Within r2SCAN ΔSCF on r2SCAN+rVV10 geometries, a Co atom (bonded to 3 C, and to 2 Si and 2 Ni of the surface) of intact adsorbed CoCp(CO)2 on bare NiSi(010), in the setting Pnma, whose b is the shortest axis (coverage 0.89 per nm²) (remark: its lab check passed, but had no case like this; the thin slab distorts; the surface is metastable, as it has a lower form; partly dissociated, with a bond stretched by over 18%; its calibration, in a metal, may not carry over; less sure for a transition metal in a compound) is found to have a Co 2p3/2 binding energy (referenced to the Fermi level, calibrated to one measured line) of 779.00 eV.